Simulation summary

| compound | space group | system | method | remark | result |
|---|---|---|---|---|---|
| monoclinic Pt2GaSi | P21/m, no. 11 | - | DFT-LDA | - | mean density of states in a window of roughly ±0.2 eV centred on E_F 0.236 states/eV per atom |
| monoclinic Ca6Si2O | P21/c, no. 14 | - | TM | - | calculated largest energy gap near the Fermi level 0.282 eV; calculated HOMO-LUMO energy gap ΔE_HL 0.282 eV |
| monoclinic Pb3Sn3Se2Te4 | Cm, no. 8 | - | DFT (r2SCAN) | - | a 15.12 Å; b lattice parameter 4.474 Å; cell length c 12.79 Å |
| tetragonal HfTi2Al4 | I4/mmm, no. 139 | (101) face, 12.4 Å film | DFT-LDA | - | mean density of states in a window of roughly ±0.2 eV centred on E_F 0.941 states/eV per atom |
| trigonal Ir2BiO6 | P-31m, no. 162 | - | DFT (r2SCAN) | not the ground state | a 5.275 Å; cell length c 4.788 Å |
| monoclinic Y2Sc2AlN5 | C2/m, no. 12 | - | hybrid DFT (HSE06) | - | calculated band gap 1.3 eV |
| hexagonal MgLa3AlS7 | P63, no. 173 | point defect As_S (site 3 of 3), 1 in 14 | DFT-LDA | - | net spin magnetic moment per cell 0.999 μB; maximum site-projected spin moment 0.632 μB |
| Ru3IrCu2Al6 | P4/mmm | neutral Al vacancy (next to 6 Al, 4 Cu and 4 Ir), 48-atom cell | DFT (r2SCAN) | - | mean density of states in a window of roughly ±0.4 eV centred on E_F 0.454 states/eV per atom |
| monoclinic Pd2In | C2/m, no. 12 | (110) face, 14.7 Å film | DFT (r2SCAN) | - | electron work function 4.4 eV |
| ZnBi2F12 | P-1 | - | r²SCAN+D3(BJ)+SOC | - | volume per atom 14 Å³ per atom |
| MgSnAt4 | - | two-dimensional crystal | HISS | - | calculated largest energy gap near the Fermi level 2.532 eV; calculated HOMO-LUMO energy gap ΔE_HL 2.532 eV |
| cubic KBaSb | F-43m, no. 216 | (110) face, 8.6 Å film | DFT-LDA | doubtful: it includes the strain energy of another functional's geometry | γ_surf 0.4 J/m^2 |